Calculated properties

crystal  space group  case  theory  remark  result
W<sub>3</sub>Au<sub>5</sub>  Im-3m  -  LDA  -  density of states within about 0.4 eV of the Fermi level 1.017 states/eV per atom; highest zone-centre vibration of the computed cell 181.6 cm⁻¹
NbMo3S8  Pmm2  P substituting for S (site 3 of 4), 12.5% P  LDA  doubtful  density of states within about 0.4 eV of the Fermi level 0.366 states/eV per atom
TaNbAl6  P4/mmm  Zn substituting for Al (next to 8 Al and 4 Ta), 16.7% Zn  revTPSS  -  density of states within about 0.4 eV of the Fermi level 0.295 states/eV per atom
Cu3Ge  P-6m2  neutral Cu-on-Ge antisite, 36-atom cell  PBEsol  doubtful  density of states within about 0.4 eV of the Fermi level 0.321 states/eV per atom
Zr4C3N  R-3m  P substituting for C (site 2 of 2), 1 in 12  PBEsol  -  density of states within about 0.4 eV of the Fermi level 0.221 states/eV per atom
LaPt<sub>5</sub>  P6/mmm  Ba<sub>La</sub> center, 16.7% Ba doping  r2SCAN  -  density of states within about 0.4 eV of the Fermi level 0.616 states/eV per atom
VWS2Se2  P3m1  S_V^0 center, 24-atom simulation cell  PBE+D3(BJ)  -  density of states within about 0.4 eV of the Fermi level 0.278 states/eV per atom; net spin moment of the cell 0.000 μB; largest spin moment on one atom 0.001 μB
Ir<sub>4</sub>ZnAlB<sub>4</sub>  C2/m  neutral H<sub>i</sub> center, 30 atoms/cell  r2SCAN  -  density of states within about 0.4 eV of the Fermi level 0.193 states/eV per atom
ordered Si<sub>0.125</sub>Ge<sub>0.875</sub>  Cm  neutral V<sub>Ge</sub> center (site 6 of 7), 32 atoms/cell  MS2  -  density of states within about 0.4 eV of the Fermi level 0.138 states/eV per atom
Nb<sub>4</sub>P<sub>4</sub>Se<sub>3</sub>S  C2  -  PBE  doubtful: the average over energy may be far from the value at the Fermi level itself, and can even change the other way  density of states within about 0.4 eV of the Fermi level 0.506 states/eV per atom
RhCuAl<sub>2</sub>  Pmm2  neutral V<sub>Rh</sub> center (site 3 of 3), 24 atoms/cell  SCAN  -  density of states within about 0.4 eV of the Fermi level 0.281 states/eV per atom
manganese diboride  P6/mmm  neutral V<sub>B</sub> center, 24 atoms/cell  r2SCAN+rVV10  -  density of states within about 0.4 eV of the Fermi level 0.248 states/eV per atom; net spin moment of the cell 0.000 μB; largest spin moment on one atom 2.666 μB
ordered Ti<sub>0.5</sub>Zr<sub>0.5</sub>N  P4/mmm  neutral V<sub>Ti</sub> center, 32 atoms/cell  PBE  -  density of states within about 0.4 eV of the Fermi level 0.414 states/eV per atom
WNbS2Se2  P3m1  -  optB88-vdW  doubtful  density of states within about 0.4 eV of the Fermi level 0.392 states/eV per atom
D03 triiron silicide  -  -  LDA  doubtful  density of states within about 0.4 eV of the Fermi level 0.978 states/eV per atom
marcasite-type copper diselenide  -  S<sub>Se</sub> center, 25% S doping  PBE  -  density of states within about 0.4 eV of the Fermi level 0.482 states/eV per atom
ZrWSi  P-62m  -  PBEsol  doubtful  density of states within about 0.4 eV of the Fermi level 0.818 states/eV per atom
A15 niobium stannide  -  -  r2SCAN  -  density of states within about 0.4 eV of the Fermi level 1.123 states/eV per atom
Sn<sub>3</sub>CSi<sub>12</sub>  I-4m2  -  r2SCAN  -  density of states within about 0.4 eV of the Fermi level 0.138 states/eV per atom; energy of mixing from SnSi3 and CSi3 in the P-4m2 structure 127.4 meV/atom
tetratantalum hafnium pentacarbide  R-3m  N<sub>C</sub> center (site 1 of 3), 1/20 substitution  PBEsol  -  density of states within about 0.4 eV of the Fermi level 0.283 states/eV per atom
ordered Zr<sub>0.25</sub>Ti<sub>0.75</sub>N  Cmmm  -  PBEsol  -  density of states within about 0.4 eV of the Fermi level 0.408 states/eV per atom
Zr<sub>6</sub>CN<sub>5</sub>  P2/m  -  r2SCAN  -  density of states within about 0.4 eV of the Fermi level 0.271 states/eV per atom
lautite (CuAsS)  Pnma  -  PBEsol  -  density of states within about 0.4 eV of the Fermi level 0.109 states/eV per atom
ZrNb<sub>3</sub>C<sub>4</sub>  R-3m  P<sub>C</sub> center (next to 3 Nb and 3 Zr), 6.25% P doping  PBEsol  -  density of states within about 0.4 eV of the Fermi level 0.314 states/eV per atom
NbMo<sub>2</sub>S<sub>3</sub>Se<sub>3</sub>  P3m1  -  LDA  -  density of states within about 0.4 eV of the Fermi level 0.261 states/eV per atom
Ta<sub>3</sub>Al<sub>2</sub>SiC<sub>5</sub>  P1  -  revTPSS  -  density of states within about 0.4 eV of the Fermi level 0.331 states/eV per atom
MnNiAl<sub>2</sub>  P4/mmm  -  r2SCAN+rVV10  -  density of states within about 0.4 eV of the Fermi level 0.543 states/eV per atom; spin polarisation near the Fermi level -9.69 %; largest spin moment on one atom 2.692 μB
Ta4VC5  R-3m  P substituting for C (site 1 of 3), 20% P  PBE  -  density of states within about 0.4 eV of the Fermi level 0.541 states/eV per atom
Nb<sub>4</sub>CN<sub>2</sub>  I-4m2  -  PBE  -  density of states within about 0.4 eV of the Fermi level 0.451 states/eV per atom
LaRhGe<sub>3</sub>  Fmm2  ε<sub>biaxial</sub> = +1.2%, strain plane (110) in the ordered-cell basis  optB88-vdW  -  density of states within about 0.4 eV of the Fermi level 0.315 states/eV per atom
TaMoN<sub>2</sub>  P3m1  -  r2SCAN+rVV10  -  density of states within about 0.4 eV of the Fermi level 0.298 states/eV per atom
KLaIrO<sub>4</sub>  I4mm  -  PBEsol  doubtful  density of states within about 0.4 eV of the Fermi level 0.438 states/eV per atom